First-principles data

r²SCAN+SOC gives hexagonal V2Rh3Ir3 intermetallic in P-6m2, #187 a calculated bandgap energy of 0.0 eV.
AM05 predicts that triclinic W2Al2S3O5 in P1, #1 has a density of electronic states g(E) within roughly 0.4 eV on either side of the Fermi level of 0.339 states/eV per atom and an enthalpy of mixing ΔH_mix from the P21/c end members WAlO4 and WAlS4 of 177.6 meV/atom.
AM05 gives hexagonal Ir2Te (iridium telluride) in P6_3/mmc, #194 a density of electronic states g(E) within roughly 0.2 eV on either side of the Fermi level of 1.008 states/eV per atom.
PET-OMat-S (machine-learned potential) gives orthorhombic HfGaAl intermetallic in Imma, #74 a formation energy from the elements of -0.4 eV atom⁻¹.